crystal  space group  system  method  remark  result
AgCs4I3  #123  -  r²SCAN+rVV10  -  V/N 45.9 A^3/atom
Ti5Si2As2  #64  -  r²SCAN  -  magnetic moment per atom 0.00 μB/atom
Al2GaSe3  #15  -  r²SCAN+D4  -  bulk elastic modulus 29 GPa
C14 LuMg2  P63/mmc  -  r²SCAN  -  modulus of elasticity in shear 30 GPa; Young modulus 75 GPa
Sn3PtPb2O12  #13  (010) facet  r²SCAN+rVV10  -  ionization potential (IP) 6.73 eV
MgRb2P2S6  #58  -  r²SCAN+rVV10  -  magnetic moment per atom 0.00 μB/atom
monoclinic barium orthotitanate  -  -  HSE06  -  theoretical direct band gap 5.86 eV; theoretical band-gap energy (incl. SOC) 5.73 eV
Al2BN3  Cmc21  (100) surface  r²SCAN  -  surface energy σ 1.73 J/m^2
Sc4Zr5C6N2HF  #160  -  r²SCAN  -  V/N 12.3 A^3/atom
MoW2Ta3YS12  #11  (010) facet  r²SCAN+rVV10  may be polar  surface energy σ 0.88 J/m^2
Y2Zr4C5ClF  R3m  -  r²SCAN+rVV10  -  formation energy -1.46 eV/atom
Hf18FeBe17Cs2Te18  #5  -  r²SCAN+rVV10  -  bulk elastic modulus 31 GPa
Al2Be3Hg3Cu3BTe12  #82  -  r²SCAN  -  formation energy -0.23 eV/atom
PtCoGe2  #11  -  r²SCAN  -  V/N 14.6 A^3/atom
RuCoTe4  #14  spin-paired calculation  r²SCAN  -  formation energy -0.21 eV/atom
HgWSe2  P-6m2  -  HSE06  -  theoretical direct band gap 0.99 eV; theoretical band-gap energy (incl. SOC) 0.77 eV